Calculated properties

We ran MACE-MPA-0 (machine-learned potential) on Ga2PAs in Pmc21 (+3.6% uniaxial strain along [010], other dimensions held) and found that its elastic strain energy is 11.02 meV atom⁻¹ and its uniaxial stress (tension positive) is 4.241 GPa.
When cubic ZnTe (ε_biax = +3% in the (001) plane) is calculated with r2SCAN, the elastic strain energy is 10.19 meV atom⁻¹ and the mean biaxial stress (tension positive) is 1.832 GPa.
We ran PET-OMat-S (machine-learned potential) on CdZn4S5 in R3m (-1% uniaxial strain along [0001]) and found that its elastic strain energy is 0.739 meV atom⁻¹ and its uniaxial stress (tension positive) is -1.089 GPa.
When Ga2AlP3 in Cc (uniaxial [001] strain of +2.25%) is calculated with PBEsol, the elastic strain energy is 4.073 meV atom⁻¹ and the uniaxial stress (tension positive) is 2.956 GPa.
We ran CHGNet 0.3.0 (machine-learned potential) on cubic InP in F-43m (ε_biax = +1% in the (001) plane) and found that its elastic strain energy is 0.567 meV atom⁻¹ and its mean biaxial stress (tension positive) is 0.228 GPa.
When RuVO4 in P21/c (+2% biaxial strain in the (001) plane) is calculated with PET-OMAD-S (machine-learned potential), the elastic strain energy is 10.44 meV atom⁻¹ and the mean biaxial stress (tension positive) is 9.192 GPa.
We ran PBEsol on Ge3SiO8 in P2 (ε_biax = -1.5% in the (100) plane) and found that its elastic strain energy is 6.526 meV atom⁻¹ and its mean biaxial stress (tension positive) is -7.615 GPa.
When 1T-HfSe2 (uniaxial [11-20] strain of -1%) is calculated with r2SCAN+rVV10, the elastic strain energy is 1.003 meV atom⁻¹ and the uniaxial stress (tension positive) is -1.236 GPa.